thermal ALD of Ru on Ru(0001) from [RuCl2(CO)3]2, then SiH(CH3)3, doses: 10 Pa for 2 s then 100 Pa for 10 s, with 5 s purges | a mean-field microkinetic model on optB88-vdW//rev-vdW-DF2 (worse than guessing on published processes) (remark: this model missed its lab check; the model has no sink for the precursor's carbon, so any that stays limits growth; no growth of Ru, with solid C favoured; that may be false, as this functional puts deposition too far uphill; not yet steady) | net Ru growth per cycle (100 °C) 0.012 atoms/nm²